DFT results

Compound & Space group & Case & Method & Remark & Result \\
\hline
monoclinic zirconia & P21/c & nearest-neighbor Si_Zr–V_O pair, charge -1, spin 1/2, on the O site with 3 Zr at a mean 2.09 Å, about C1 symmetry, nucleus: Zr with 7 O at 2.04 to 2.29 Å, 3.41 Å from the atom with the most spin & r2SCAN on HSE06 geometries & - & ⁹¹Zr nuclear quadrupole coupling constant (NQCC) -21.1 MHz; Voronoi spin population of the atom 0.013 electrons \\
HZO & Pc & nearest-neighbor W_Hf–O_i pair, polar orthorhombic phase, Hf and Zr in alternate (001) planes, charge +1, spin 1/2, about C1 symmetry, nucleus: Zr with 8 O at 2.13 to 2.46 Å, 4.4 Å from the atom with the most spin & DD-PBE0 on HSE06 geometries & not checked against measurements; this charge is never the stable one & ⁹¹Zr nuclear quadrupole coupling constant (NQCC) 15.2 MHz \\